nickel monosilicide (space group Pnma, No. 62), dissolved Ti, chemical-potential range limited by precipitation of the pure elements or by vacancies forming spontaneously, without other compounds as competing phases by RPBE on r²SCAN geometries (remark: not checked against measurements) => equilibrium activation energy of diffusion as an interstitial, from its most stable site (Ni-rich) 4.15 eV, equilibrium activation energy of diffusion as an interstitial, from its most stable site (Si-rich) 3.52 eV